Computed values

When Pb4ScTa3O13 (R3m) is calculated with HSE06, the calculated band gap is 2.69 eV. When SeOF (P1) is calculated with r²SCAN+rVV10 shifted to the HSE06 gap, the refractive index at long wavelengths is 2.08, the electronic permittivity is 4.34, the refractive index at 589 nm is 2.19, the birefringence at long wavelengths is 0.280, the birefringence at 589 nm is 0.403 and the Abbe number is 13. We ran r²SCAN+rVV10 on C10H13N5OS (C2) and found that its electron density of states mass is 8.1 m_e, its effective density of conduction states at 300 K is 5.8e+20 per cm³, its distance to the next conduction band is 0.00 eV, its hole mass is 35 m_e, its hole density of states mass is 11 m_e and its effective density of valence states at 300 K is 9e+20 per cm³. We ran HSE06 on CsF5 (P63/mmc) and found that its calculated least direct gap is 3.77 eV and its calculated band gap with spin-orbit coupling is 3.44 eV. We ran r2SCAN on AgIn3 (P4/mmm) and found that its nearest neighbours (Ag–In) is 3.01 Å and its nearest neighbours (In–In) is 3.25 Å. When Ca2CrTa2O8 (P-1) is calculated with r²SCAN+U, the elastic constant (C24) is -18.9 GPa, the elastic constant (C25) is -6.2 GPa, the elastic constant (C26) is 15.9 GPa, the elastic constant (C34) is -11.2 GPa, the elastic constant (C35) is 28.0 GPa and the elastic constant (C36) is 10.6 GPa. When Zr8Ga4CN3 (P-3m1) is calculated with r2SCAN, the colour CIELAB (L*) is 78, the colour CIELAB (a*) is -2, the colour CIELAB (b*) is 0.00 and the colour CIELAB (C*) is 2. We ran HSE06 on SrAg2TiF8 (P2/m) and found that its calculated band gap is 3.45 eV. When CoInTeO6 (P312) is calculated with r²SCAN+U, the quadrupole coupling size (In) is 51.0 MHz, the highest NQR line (In) is 8.50 MHz, the field gradient Vzz (Te) is 4.41 ×10²¹ V/m², the field gradient's asymmetry (Te) is 0.00, the field gradient Vzz (O) is -12.4 ×10²¹ V/m² and the field gradient's asymmetry (O) is 0.51. When Lu3C2H (Immm) is calculated with r2SCAN, the formation energy is -0.63 eV/atom. We ran r²SCAN+U on KPuO3Cl (Cmcm) and found that its electrons per atom (filled shells, O 2p) is 4.4, its band centre from the valence band top (filled shells, O 2p) is -2.84 eV, its electrons per atom (filled shells, Cl 3p) is 5.5 and its band centre from the valence band top (filled shells, Cl 3p) is -1.69 eV. We ran r2SCAN on V5Mo4Au (P4/mmm) and found that its states at the Fermi level is 0.64 per eV per atom. When Cs2LiMoBr6 (Fm-3m) is calculated with r²SCAN+U+rVV10, the formation energy is -1.58 eV/atom. When Fe5RhAl6 (Cmmm) is calculated with r2SCAN, the states at the Fermi level per eV per atom of its element (Fe 3d) is 0.45, the states at the Fermi level per eV per atom of its element (Rh 4d) is 0.17 and the states at the Fermi level per eV per atom of its element (Al 3p) is 0.099. When RbCaNdCl6 (P-31c) is calculated with r²SCAN+rVV10 (remark: 4f levels left out), the calculated band gap is 5.70 eV. When Ba2ScGaS5 (Cmc21) is calculated with r²SCAN+rVV10, the calculated band gap is 2.19 eV. When CsPu2O8 (P1) is calculated with HSE06, the calculated least direct gap is 2.35 eV. We ran r2SCAN on HgZn2TeO6 (C2/c) and found that its energy above hull is 76 meV/atom, its cohesive energy is 3.41 eV/atom, its density is 6.51 g/cm³ and its formation energy with spin-orbit coupling is -1.133 eV/atom. When Fr2NaMnH6 (P-3m1) is calculated with r²SCAN shifted to the HSE06 gap, the refractive index at 589 nm (across c) is 1.79 and the refractive index at 589 nm (along c) is 1.76. We ran r2SCAN on VRh2Cu (P4/mmm) and found that its site moments (V) is 0.48 μB and its site moments (Rh) is -0.11 μB. When TiVFe4 (F-43m) is calculated with r2SCAN, the mean Bader basin volume (Ti) is 10.6 Å³, the mean Bader basin volume (V) is 12.0 Å³ and the mean Bader basin volume (Fe) is 13.8 Å³. When CsHPO3F (P-1) is calculated with r2SCAN, the hole mass (at 2° from b) is 3.5 m_e and the hole mass (at 16° from [10−1]) is 35 m_e. When BaCuAl (Pnma) is calculated with r2SCAN, the interband ε2 (0.5 eV) is 37, the interband ε2 (0.75 eV) is 37, the interband ε2 (1 eV) is 34, the interband ε2 (1.25 eV) is 32, the interband ε2 (1.5 eV) is 29 and the interband ε2 (2 eV) is 23. When LaPdPtAl (R3m) is calculated with r2SCAN, the field gradient Vzz (La) is -12.1 ×10²¹ V/m², the field gradient's asymmetry (La) is 0.00, the quadrupole coupling size (La) is 60.5 MHz, the highest NQR line (La) is 13.0 MHz, the field gradient Vzz (Pd) is 9.03 ×10²¹ V/m² and the field gradient's asymmetry (Pd) is 0.00.